AlP/AlGaP (12.5% Al), coherently strained to (001)-oriented GaP
functional: HSE06 + SOC
conduction band discontinuity ΔEc (positive if higher in Al0.125Ga0.875P): 0.549 eV
valence band discontinuity ΔEv (positive if higher in AlP): -0.523 eV
calculated Eg(AlP): 2.204 eV
calculated Eg(Al0.125Ga0.875P): 2.230 eV

GaSb/In0.3125Al0.6875As0.3125Sb0.6875 on GaSb(001)
functional: HSE06 + SOC
conduction band discontinuity ΔEc (positive if higher in In0.3125Al0.6875As0.3125Sb0.6875): 0.322 eV
valence band discontinuity ΔEv (positive if higher in GaSb): 0.427 eV
calculated Eg(GaSb): 0.589 eV
calculated Eg(In0.3125Al0.6875As0.3125Sb0.6875): 1.338 eV

AlAsSb (56.25% Sb)/Al0.8125Ga0.1875As0.375Sb0.625, coherently strained to (001)-oriented InP
functional: HSE06 + SOC
conduction band discontinuity ΔEc (positive if higher in Al0.8125Ga0.1875As0.375Sb0.625): 0.078 eV
valence band discontinuity ΔEv (positive if higher in AlAs0.4375Sb0.5625): -0.145 eV
calculated Eg(AlAs0.4375Sb0.5625): 1.480 eV
calculated Eg(Al0.8125Ga0.1875As0.375Sb0.625): 1.413 eV

β-Al0.75In0.5Ga0.75O3/β-Al1.5In0.25Ga0.25O3, coherently strained to (−201)-oriented β-Ga2O3
functional: a dielectric-dependent hybrid + SOC
conduction band discontinuity ΔEc (positive if higher in β-Al1.5In0.25Ga0.25O3): 0.792 eV
calculated Eg(β-Al0.75In0.5Ga0.75O3): 4.969 eV
calculated Eg(β-Al1.5In0.25Ga0.25O3): 6.254 eV

Ba0.5Sr0.5Hf0.5Ti0.5O3/BaSnO3, coherently strained to (001)-oriented BaSnO3
functional: a dielectric-dependent hybrid + SOC
remark: this method failed a lab check: barrier for electrons
conduction band discontinuity ΔEc (positive if higher in BaSnO3): -1.678 eV

Zn0.75Cd0.25S0.75Se0.25/Zn0.5Mg0.5Se on ZnSe(001)
functional: HSE06 + SOC
conduction band discontinuity ΔEc (positive if higher in Zn0.5Mg0.5Se): 0.401 eV
valence band discontinuity ΔEv (positive if higher in Zn0.75Cd0.25S0.75Se0.25): -0.047 eV
calculated Eg(Zn0.75Cd0.25S0.75Se0.25): 2.512 eV
calculated Eg(Zn0.5Mg0.5Se): 2.867 eV

SrZrO3/CaHfO3, coherently strained to (001)-oriented CaHfO3
functional: a dielectric-dependent hybrid + SOC
remark: this method failed a lab check: barrier for electrons
conduction band discontinuity ΔEc (positive if higher in CaHfO3): 0.919 eV

SiGe (90.625% Ge)/In0.4375Ga0.5625As0.0625P0.9375, coherently strained to (110)-oriented Ge
functional: HSE06 + SOC
remark: this method failed a lab check: barrier for electrons
conduction band discontinuity ΔEc (positive if higher in In0.4375Ga0.5625As0.0625P0.9375): 0.212 eV

SiGe (56.25% Ge)/SiSn (3.125% Sn), coherently strained to (001)-oriented Si
functional: HSE06 + SOC
conduction band discontinuity ΔEc (positive if higher in Si0.96875Sn0.03125): -0.209 eV
valence band discontinuity ΔEv (positive if higher in Si0.4375Ge0.5625): 0.446 eV
calculated Eg(Si0.4375Ge0.5625): 0.733 eV
calculated Eg(Si0.96875Sn0.03125): 0.971 eV

BaSnO3/BaSn0.75Ti0.25O3, coherently strained to (001)-oriented BaSnO3
functional: a dielectric-dependent hybrid + SOC
remark: this method failed a lab check: barrier for electrons
conduction band discontinuity ΔEc (positive if higher in BaSn0.75Ti0.25O3): 1.322 eV

InAsP (75% P)/InAlP (93.75% In), coherently strained to (001)-oriented InP
functional: HSE06 + SOC
conduction band discontinuity ΔEc (positive if higher in In0.9375Al0.0625P): 0.200 eV
valence band discontinuity ΔEv (positive if higher in InAs0.25P0.75): 0.190 eV
calculated Eg(InAs0.25P0.75): 1.094 eV
calculated Eg(In0.9375Al0.0625P): 1.483 eV

Hg0.5625Cd0.4375S0.25Se0.75/MgSeTe (25% Te), coherently strained to (001)-oriented ZnTe
functional: HSE06 + SOC
conduction band discontinuity ΔEc (positive if higher in MgSe0.75Te0.25): 1.904 eV
valence band discontinuity ΔEv (positive if higher in Hg0.5625Cd0.4375S0.25Se0.75): 0.478 eV
calculated Eg(Hg0.5625Cd0.4375S0.25Se0.75): 0.546 eV
calculated Eg(MgSe0.75Te0.25): 2.929 eV